Calculated properties

| crystal | system | method | remark | transition level above valence band of bixbyite In2O3 (+2/+1) [eV] |
|---|---|---|---|---|
| Al occupying one In site near the interface between (001)-oriented bixbyite In2O3 and an amorphous Al2O3 overlayer | 1.1 Å inside the bixbyite In2O3 layer, measured from interface 1 | TASK | one site in one model; one charge is only metastable; the same calculation in HSE06 missed its lab check | -0.37 |